Calculated properties

rhombohedral ZnMnO<sub>2</sub> (#166); r2SCAN+U; maximum local magnetic moment: 4.24 Bohr magnetons; magnetization: 0.00 T; energy gain of the FM state over the most stable alternative spin configuration: -36 meV per magnetic atom
monoclinic NaBa<sub>2</sub>SrCaB<sub>3</sub>N<sub>6</sub> (#12); hybrid DFT (HSE06); net spin moment: 0.00 μ_B/atom
Ba2PaAs3 (C2/m); an optimally tuned hybrid with spin-orbit coupling; calculated band-gap energy: 1.20 eV
tetragonal KNbTeO<sub>6</sub> (#76); DFT (r2SCAN); G-modulus: 83 GPa; E: 199 GPa; vs measured: KNbTeO6 (phase not stated): shear modulus 80.6 GPa (ceramic, 298 K), Young's modulus 196 GPa (ceramic, 298 K)
orthorhombic Gd<sub>3</sub>SiON<sub>3</sub>H<sub>2</sub> (#36), (110) face; DFT (r2SCAN); IP: 4.08 eV
monoclinic Ba<sub>3</sub>CaMgSi<sub>2</sub>N<sub>6</sub> (#9); hybrid DFT (HSE06); calculated E<sub>g</sub> (direct): 2.97 eV
rhombohedral MoN<sub>2</sub>H<sub>2</sub> (#160); hybrid DFT (HSE06); calculated band-gap energy: 2.44 eV
CsB4C2N3 (C2/c); DFT (r2SCAN); density ρ: 2.62 g/cm^3; energy of cohesion: 6.43 eV/atom
orthorhombic CsBa<sub>8</sub>O<sub>8</sub> (#65); r2SCAN+rVV10; average volume per atom: 26.1 Å³/atom
trigonal TlBa<sub>6</sub>Ru<sub>4</sub>NbO<sub>18</sub> (#164); hybrid DFT (HSE06); calculated E<sub>g</sub> (direct): 0.71 eV
rhombohedral GaGeSe (#166); DFT (r2SCAN); average volume per atom: 24.9 Å³/atom
monoclinic TaSbO<sub>5</sub> (#9); hybrid DFT (HSE06); ΔE<sub>f</sub>: -2.10 eV/atom